Simulation summary

LAK + Boltzmann transport with a constant mean free path predicts that Ni6Si2B (P-62m) (r2SCAN structure) (remark: the same calculation in r2SCAN missed its lab check; so anisotropic that a polycrystal's value can lie far from the mean) has a Hall carrier density at 295 K from the absolute value of the average Hall coefficient of 8.67 ×10²² cm⁻³ and a Hall mobility per nm of mean free path at 295 K of 0.622 cm² V⁻¹ s⁻¹.
r2SCAN gives an O atom (neighbours Ga at 1.92 Å (which has 6 O), In at 2.01 Å (5 O), In at 2.06 Å (4 O); 3.33 Å from the defect) at an O vacancy holding one H (charge -1; as H on metal; the missing O was bonded to 3 In and 1 Zn; nearest metals Zn at 1.9 Å, In at 2.2 Å, In at 2.2 Å, In at 2.8 Å and Zn at 3.5 Å) in In-Ga-Zn oxide (amorphous, 2:1:1 metal atomic ratio) (remark: such values missed their lab check; a learned potential made the glass; it may ionize in a larger cell; metals trap two of the electrons, and in HSE06 such forms are almost never as stable as charge +1) an oxygen-17 quadrupolar coupling C_Q of 4.18 MHz and a ηQ of 0.52.